As1 La8 S3 Se4 [R-3m, No. 166], neutral vacant sulfur site (Vac_{S}), relative to the pure elements, supercell of 32 atoms by r²SCAN → formation energy 5.46 eV
Cd5 Hg2 Se7 [P1, No. 1], neutral mercury on the cadmium site (Hg_{Cd}) (site 3 of 5), relative to the pure elements, supercell of 28 atoms by HSE (remark: doubtful: it includes the strain energy of another functional's geometry) → formation energy 0.91 eV